Mg3Ge2 (space group P43212), (100) face, 8.0 Å thin film / r2SCAN+SOC (remark: doubtful: it includes the strain energy of another functional's geometry) / surface energy 0.63 J/m2
Sr2AlNbO6 (space group Fm-3m), Zr dopant on a Nb site, substitution level 1/4 / DD-RSH-CAM (remark: doubtful: the run may have ended in a false, metastable or unconverged electronic or spin state) / calculated largest spacing between adjacent energy levels near the Fermi level 4.962 eV / calculated energy gap between occupied and unoccupied states 0.000 eV / net μ_spin per cell 0.500 μ_B / maximum site-projected spin moment 0.084 μ_B
Mg2Zn3S3O2 (space group P1) / DFT (r2SCAN) / volume per atom 16.5 Å3/atom
MoCoGa (space group F-43m), Ni dopant on a Co site, substitution level 1/8 / TM (remark: doubtful: it includes the strain energy of another functional's geometry) / substitution energy E_sub 0.50 eV
Sn4GeSi9 (space group Cm), neutral Sn vacancy (site 1 of 4), supercell size: 42 atoms, reference: pure elements / DFT-PBEsol (remark: doubtful: it relaxed to a cell whose proportions differ from the given one's by over 8%) / defect formation energy -0.50 eV
InCrBF6 (space group P1) / HLE17 / net magnetization 0.44 μ_B/atom
LaPd6In (space group P4/mmm), neutral Pd vacancy (next to 2 In, 2 La and 8 Pd), 32 atoms/cell / hybrid DFT (HSE06) / calculated energy gap between occupied and unoccupied states 0.000 eV
NbCoP (space group P31m), neutral P vacancy (9-fold site), 27 atoms/cell / PBEsol+DMFT / maximum PM-phase persistent d-shell moment 0.188 μ_B / highest instantaneous on-site magnetic moment of the d electrons 1.726 μ_B
La5Sn3O (space group Fmmm), Cl dopant on an O site, substitution level 1/4 / SOGGA (remark: doubtful: it includes the strain energy of another functional's geometry) / substitution energy E_sub 3.25 eV
Ga3BP4 (space group P-4m2), Hg dopant on a Ga site (site 2 of 2), substitution level 1/12 / GAM / substitution energy E_sub 2.52 eV
Ba2YO3F (space group P4/nmm) / BLYP / C33 126.9 GPa / C44 26.44 GPa / Voigt-Reuss-Hill Poisson ratio ν_VRH 0.307 / v_L (polycrystal) 4.810 km s⁻¹ / transverse elastic wave velocity in the polycrystal 2.538 km s⁻¹ / θ_D from the mean sound velocity 312.2 K
Sr2CeAu6Ge6 (space group Fmmm) / DFT-PBEsol / heat of formation -0.53 eV per atom
MgAl2Se4 (space group I-4), neutral Mg vacancy, 35 atoms/cell / hybrid DFT (HSE06) / calculated largest spacing between adjacent energy levels near the Fermi level 2.851 eV / calculated energy gap between occupied and unoccupied states 0.000 eV / net μ_spin per cell 2 μ_B / maximum site-projected spin moment 0.273 μ_B
VCoAs, thin film exposing the (110) face, thickness: approx. 8 Å, indexing: ordered cell, substitution: Fe for outermost Co / DFT (r2SCAN) (remark: doubtful) / work function φ 4.56 eV
LiLa2TaO6 (space group R-3) / HISS+SOC / calculated E_gap 6.49 eV
Al5N3O3 (space group Pmm2), P dopant on an O site (2-fold site), substitution level 1/12 / DFT-PBEsol / substitution energy E_sub 5.87 eV
KLiMnCl6 (space group P312), neutral O interstitial, 27-atom cell / PBEsol+U / calculated energy gap between occupied and unoccupied states 0.000 eV
Ba3NiO4 (space group R-3c), Nb dopant on a Ni site, substitution level 1/4 / DFT (r2SCAN) / cell parameter a 7.890 Å / lattice parameter c 16.80 Å / average nearest-neighbor distance at the 3-coordinate dopant site 1.844 Å / ΔV/V (per-atom volumes) 2.420 %
TlPb5Sn2S4Se4 (space group P1), middle dopant pair / DFT-PBEsol / calculated energy gap between occupied and unoccupied states 0.000 eV
Ti4Mo3 (space group C2/m), (001) face, 10.4 Å thin film / hybrid DFT (HSE06) / electronic DOS in a window of about ±0.2 eV centered on the Fermi energy 0.776 states/eV per atom
FeRh2Co (space group I-4m2), (100) surface, 5.5 Å film / BLYP / electronic DOS in a window of about ±0.2 eV centered on the Fermi energy 1.550 states/eV per atom / spin polarization around the Fermi energy -19.00 % / maximum site-projected spin moment 3.118 μ_B
K4I3Cl (space group Pm-3m) / DFT-PBEsol / directionally averaged hole effective mass (harmonic mean) 1.035 m₀ / Voigt–Reuss–Hill shear modulus 6.66 GPa / E_Hill 17.06 GPa / highest Γ-point phonon frequency of the simulation cell 126.0 1/cm / Voigt-Reuss-Hill Poisson ratio ν_VRH 0.281 / v_L (polycrystal) 2.733 km s⁻¹
MnIr3Al2 (space group P4/mmm) / DFT (r2SCAN) / cell parameter a 2.990 Å / lattice parameter c 9.179 Å
W (space group Pm-3n) / HSE12s / calculated E_gap 0.00 eV; vs lab value: band gap 0 eV (β, a metal, no gap)